Calculations on an In atom (bonded to 6 O at 2.10 to 2.33 Å) in amorphous InGaZnO4 (cooled at 270 K/ps) (defect-free, quenched sample 3) with LAK on r2SCAN geometries (remark: such values missed their lab check, which had only other elements; a learned potential made the glass; the sign means little, as η is near 1) yield an indium-115 quadrupolar coupling C_Q of 152 MHz.